- In2LuKBr6 (R3, #146): HSE06 energy of formation -1.54 eV/atom
- AlGaBNAs2 (Cm, #8): PBEsol energy of formation -0.15 eV/atom
- GaInSe3 (Cmc2_1, #36): r²SCAN+D3(BJ) energy of formation -0.70 eV/atom
- Ba4AgAu3Sb4 (C2): MS-PBEl (remark: doubtful: it includes the strain energy of another functional's geometry) energy of formation -0.93 eV/atom
- W2RuPt (P4/mmm): PBEsol energy of formation -0.18 eV/atom
- K3NaW2O8 (P-3m1): PBEsol energy of formation -2.20 eV/atom
- ZnHg5Se4Te2 (P3m1): PBEsol+D3 energy of formation -0.17 eV/atom
- FeNi6Sb (Cmmm, #65): r2SCAN energy of formation -0.05 eV/atom
- Au3Co (P4/mmm, #123): HSE06 (remark: not the ground state) energy of formation -0.09 eV/atom
- AuTaTiC (R3m, #160): PBEsol energy of formation -0.62 eV/atom
- AuNa2PO4 (I-42m, #121): r²SCAN+D3(BJ)-ATM (remark: doubtful: it includes the strain energy of another functional's geometry) energy of formation -1.82 eV/atom
- RhVTaTi (F-43m, #216): PET-OMAD-S (machine-learned potential) energy of formation -0.33 eV/atom
- TiTa5N6 (Imm2, #44): PBEsol energy of formation -1.41 eV/atom
- Ga2Al3N4P (Imm2, #44): PET-OMat-S (machine-learned potential) energy of formation -0.83 eV/atom
- Mg2LaCuP3 (P63/mmc): optB86b-vdW (remark: doubtful: it includes the strain energy of another functional's geometry) energy of formation -0.73 eV/atom
- TiTaWAl (F-43m): PET-MAD-S 1.6 (machine-learned potential) energy of formation -0.16 eV/atom
- CoNiCu (P3m1): optB88-vdW energy of formation 0.06 eV/atom
- Ba2SiF8 (C2/m): r²SCAN+D3(BJ) energy of formation -3.89 eV/atom
- Ta2NbCN2 (Ama2): HSE06 energy of formation -0.99 eV/atom
- NbAg3SeTe3 (R3m, #160): WC (remark: doubtful: it includes the strain energy of another functional's geometry) energy of formation -0.13 eV/atom
- PbCdSr2S4 (P2/m, #10): rev-vdW-DF2 (remark: doubtful: it includes the strain energy of another functional's geometry) energy of formation -1.44 eV/atom
- Ge3S2Te (P-3m1, #164): PET-MAD-S 1.6 (machine-learned potential) energy of formation -0.08 eV/atom
- Cu2AgCl4 (I-4, #82): OFR2 energy of formation -0.57 eV/atom
- GaZnMgAgS4 (I-4, #82): r2SCAN energy of formation -0.99 eV/atom
- Mg4InGaAs2N8 (Pm): r2SCAN energy of formation -0.58 eV/atom
- In2AgSbTe2 (I-4m2, #119): rVV10 energy of formation -0.16 eV/atom
- Au2Sc2Sr3O5Se2 (I4/mmm, #139): PBEsol energy of formation -2.37 eV/atom
- Ti3Rh5 (P4/mmm): BEEF-vdW energy of formation -0.64 eV/atom
- Al2GaZnIn (I4mm, #107): PBEsol+D3 energy of formation 0.06 eV/atom
- Rb3ClBr2 (P-3m1, #164): HSE06 energy of formation -1.98 eV/atom
- Pb4SnS4Se (R-3m): r²SCAN+rVV10+SOC (remark: doubtful: it includes the strain energy of another functional's geometry) energy of formation -0.57 eV/atom
- Hg3STeSe (Cc, #9): BEEF-vdW energy of formation -0.05 eV/atom